Q: What does HSE06 on r2SCAN+rVV10 geometries give for a 5-layer stack of BN in Ab Bc Ca Bc Ab stacking (stacking listed bottom to top, anions in uppercase) (remark: not checked against measurements)?
A: The average electrostatic potential at the atoms of layer 2 relative to those of layer 1 (layers numbered from the bottom) is 133.7 mV, the average electrostatic potential at the atoms of layer 3 relative to those of layer 2 (layers numbered from the bottom) is 114.8 mV, the average electrostatic potential at the atoms of layer 4 relative to those of layer 3 (layers numbered from the bottom) is -114.8 mV and the average electrostatic potential at the atoms of layer 5 relative to those of layer 4 (layers numbered from the bottom) is -133.7 mV.

Q: What does optB86b-vdW give for a 5-layer stack of MoS2 in AbA CaC BcB CbC BcB stacking (stacking listed bottom to top, anions in uppercase) (remark: not checked against measurements)?
A: The average electrostatic potential at the atoms of layer 2 relative to those of layer 1 (layers numbered from the bottom) is 66.6 mV, the average electrostatic potential at the atoms of layer 3 relative to those of layer 2 (layers numbered from the bottom) is 58.0 mV, the average electrostatic potential at the atoms of layer 4 relative to those of layer 3 (layers numbered from the bottom) is -0.3 mV and the average electrostatic potential at the atoms of layer 5 relative to those of layer 4 (layers numbered from the bottom) is -7.6 mV.

Task: estimate the optB86b-vdW result for a 3-layer stack of WSe2 in AbA BcB CaC stacking (sites lettered from the bottom, anions in capitals) (remark: not checked against measurements).
Answer: average electrostatic potential at the atoms of layer 2 relative to those of layer 1 (layers numbered from the bottom) -41.1 mV and average electrostatic potential at the atoms of layer 3 relative to those of layer 2 (layers numbered from the bottom) -58.5 mV

Q: What does HSE06 on r2SCAN+rVV10 geometries give for a 3-layer stack of WS2 in AbA BcB CaC stacking (sites lettered from the bottom, anions in capitals) (remark: not checked against measurements)?
A: The average electrostatic potential at the atoms of layer 2 relative to those of layer 1 (layers numbered from the bottom) is -42.4 mV and the average electrostatic potential at the atoms of layer 3 relative to those of layer 2 (layers numbered from the bottom) is -54.0 mV.

Q: What does r2SCAN+rVV10 give for a 5-layer stack of InSe in AbbA BccB CaaC AbbA BccB stacking (stacking listed bottom to top, anions in uppercase) (remark: not checked against measurements)?
A: The average electrostatic potential at the atoms of layer 2 relative to those of layer 1 (layers numbered from the bottom) is 13.6 mV, the net electron transfer from layer 1 to the overlying layer 2 is 0.19 ×10¹² cm⁻², the average electrostatic potential at the atoms of layer 3 relative to those of layer 2 (layers numbered from the bottom) is 0.7 mV, the net electron transfer from layer 2 to the overlying layer 3 is 0.28 ×10¹² cm⁻², the average electrostatic potential at the atoms of layer 4 relative to those of layer 3 (layers numbered from the bottom) is -1.5 mV and the net electron transfer from layer 3 to the overlying layer 4 is 0.30 ×10¹² cm⁻².

Task: estimate the HSE06 on r2SCAN+rVV10 geometries result for few-layer MoSe2 (N = 5, stacking order AbA BcB AbA BcB AbA) (stacking listed bottom to top, anions in uppercase) (remark: not checked against measurements).
Answer: average electrostatic potential at the atoms of layer 2 relative to those of layer 1 (layers numbered from the bottom) -36.9 mV, average electrostatic potential at the atoms of layer 3 relative to those of layer 2 (layers numbered from the bottom) 45.0 mV, average electrostatic potential at the atoms of layer 4 relative to those of layer 3 (layers numbered from the bottom) -45.0 mV and average electrostatic potential at the atoms of layer 5 relative to those of layer 4 (layers numbered from the bottom) 36.9 mV